Task: estimate the PBE0-D3(BJ)/SMD//B3LYP-D4 result for the aqueous cleavage of the Si-Si bond of Si(OSiH3)(SiH3)2-SiH3 (a cluster model of silicon under its native oxide) by HF (3 further explicit waters, etchant at 1 mol/L, associative path) (remark: this method missed its lab check).
Answer: overall free-energy barrier ΔG‡ (25 °C, largest climb from the reactants or any earlier minimum) 102.9 kJ mol⁻¹ and log10(k$_{Eyring}$/s⁻¹) per bond at 25 °C with 1 mol/L etchant -5.2

Task: estimate the r²SCAN-D4/SMD//B3LYP-D4 result for the aqueous oxidation of the Si-C bond of Si(OH)3-CH3 (a cluster model of a low-k organosilicate) by H2O2 with F⁻ (3 further explicit waters, etchant at 1 mol/L, its parts already together, multistep oxidation) (remark: this method missed its lab check).
Answer: overall free-energy barrier ΔG‡ (25 °C, largest climb from the reactants or any earlier minimum) 105.7 kJ mol⁻¹ and log10 of the Eyring rate constant per bond (s⁻¹) at 25 °C and 1 M preassociated etchant -5.7